DFT results

- diamond cubic Si [Fd-3m, #227], substitutional Nb (NbSi), most stable geometry for each charge state: HSE06 relaxation volume in charge state 0 10.2 Å^3, (dE_f/dε_∥)_min over orientations, (001) biaxial strain, tension positive, q = 0 -96 meV/%, largest (most positive or least negative) strain derivative of the formation energy among defect orientations, (001) biaxial tension, q = 0 -42 meV/%, lowest slope of formation energy vs. tensile strain among defect orientations, uniaxial stress along [110], charge 0 -45 meV/%, rate of change of the formation energy with uniaxial-stress tensile strain along [110], q = 0, highest value over orientations -20 meV/%